Calculated properties

compound, space group, case, theory, remark, result
CrZr2O6, P-1, (110) surface, r2SCAN+U+rVV10, -, surface energy 1.23 J/m²
Y3Ru, Pnma, -, DFT (r2SCAN), -, density 5.69 g/cm³; energy above competing phases -11 meV/atom; cohesive energy 4.96 eV/atom; states at Fermi level 0.65 per eV per atom
K2GeTe3O12, R-3m, -, DFT (r2SCAN), -, electronic permittivity by r2SCAN 3.44
CdInPS, R3m, Bi atom occupying a Cd lattice site, a hydrogen-like model (on r2SCAN+rVV10's band mass), a hydrogen-like estimate, "defect's donor level by HSE06, below the conduction-band bottom 0.01 eV; defect's deepest level by HSE06, from the nearer band edge 0.01 eV"